First-principles data

1. Ge$_2$PtS$_2$Te$_2$ in C2/m, freestanding sheet, 3 layers: rVV10 electron affinity 5.56 eV
2. (001) BeP$_2$ surface in P2$_1$/c, 10.3 Å film: HSE06 computed minimum direct band gap 0.912 eV
3. delta′-NbN in P63/mmc, Pd substituting for Nb, 1 in 18: r2SCAN ΔE$_{sub}$ 4.06 eV
4. La$_3$Y$_2$LuO$_9$ in P3m1, N substitutional on O (N$_\text{O}$) (next to 2 La, 1 Lu and 1 Y), 3.7% N: DD-RSH-CAM computed max. energy gap near E$_F$ 4.325 eV, computed energy of the lowest unoccupied state relative to the highest occupied state 4.325 eV, total spin moment per cell 1 μB, max. atomic spin moment m$_s$ 0.796 μB
5. Y$_2$TiInN in P4/mmm, vanadium substitutional on Ti, 25% V: PBEsol+DMFT largest screened d-shell local moment in the paramagnetic phase 2.278 μB, max. d-shell μ$_{inst}$ 2.710 μB
6. HfIr2Zn in Fm-3m, Ga substituting for Zn, 1 in 8: SOGGA (remark: doubtful) mean density of states in a window of roughly ±0.4 eV centred on E$_F$ 0.399 states/eV per atom
7. InGa$_6$AlN$_8$ in P-4m2, neutral In antisite on the Ga site (In$_\text{Ga}$) (site 1 of 2), 32-atom cell: PBEsol computed max. energy gap near E$_F$ 1.411 eV, computed energy of the lowest unoccupied state relative to the highest occupied state 1.411 eV
8. BaN$_3$Br in P2$_1$/m: LDA (remark: doubtful: it includes the strain energy of another functional's geometry) formation energy -1.12 eV atom⁻¹